Calculated properties

Calculations on monoclinic C5H3ClCuNS (P21/c, no. 14) with r²SCAN+rVV10 yield an electron effective mass m* (in-plane) of 4.2 m0, an electron density-of-states effective mass of 7.9 m0, an effective DOS Nc (T = 300 K) of 5.6e+20 per cm³, an energy of the next conduction band above the lowest one of 0.00 eV, a mh of 6.1 m0 and an in-plane hole effective mass m*h,∥ of 4.1 m0.
Calculations on TlCdO(AsO4) (C2/c) with r²SCAN yield an electron effective mass me* at 2° from c of 0.25 m0, an electron effective mass along the b axis of 0.26 m0 and a me* (2° from a*) of 0.30 m0.
With r²SCAN, we obtain for monoclinic UCeNa2S4 (P2/m, no. 10) a ΔEf of -1.93 eV atom⁻¹.
Calculations on orthorhombic CuTbCaSe2S (Cmcm, no. 63) with r²SCAN yield an average electron effective mass of 0.63 m0.